{"compound": "BaMo2O2(P2O7)2", "space_group": "#14", "method": "r²SCAN+U", "magnetic moment [μB per atom]": 0.00}
{"compound": "Ti2V", "space_group": "#11", "method": "DFT (r2SCAN)", "magnetic moment [μB per atom]": 0.00}
{"compound": "Zr6Co16Al7", "space_group": "#225", "method": "DFT (r2SCAN)", "magnetic moment [μB per atom]": 0.02}
{"compound": "Co6Ga5Ge", "space_group": "#65", "method": "DFT (r2SCAN)", "magnetic moment [μB per atom]": 0.00}
{"compound": "CoMnFeS4", "space_group": "#91", "method": "DFT (r2SCAN)", "magnetic moment [μB per atom]": 0.74}
{"compound": "ScHfFe2Al4", "space_group": "#6", "method": "DFT (r2SCAN)", "magnetic moment [μB per atom]": 0.00}
{"compound": "Ni2VTe3", "space_group": "#11", "method": "r²SCAN+rVV10", "magnetic moment [μB per atom]": 0.00}
{"compound": "Ce2NCl2F", "space_group": "#72", "method": "r²SCAN+U", "magnetic moment [μB per atom]": 0.00}
{"compound": "Sc6IrSb2", "space_group": "#189", "method": "DFT (r2SCAN)", "magnetic moment [μB per atom]": 0.35}
{"compound": "NiRuAs4", "space_group": "#10", "method": "DFT (r2SCAN)", "magnetic moment [μB per atom]": 0.06}
{"compound": "Sc5ZrAl2", "space_group": "Pbam", "method": "DFT (r2SCAN)", "magnetic moment [μB per atom]": 0.00}
{"compound": "Zr2FeIr", "space_group": "P4/mmm", "method": "DFT (r2SCAN)", "magnetic moment [μB per atom]": 0.00}
{"compound": "CaPu2Cl8", "space_group": "#12", "method": "r²SCAN+rVV10", "magnetic moment [μB per atom]": 0.00}
{"compound": "CsTlPuO4", "space_group": "#74", "method": "DFT (r2SCAN)", "magnetic moment [μB per atom]": 0.00}
{"compound": "Sr4Fe3O10", "space_group": "#2", "method": "r²SCAN+U", "magnetic moment [μB per atom]": 0.47}
{"compound": "AgGa2S4", "space_group": "#111", "method": "DFT (r2SCAN)", "magnetic moment [μB per atom]": 0.06}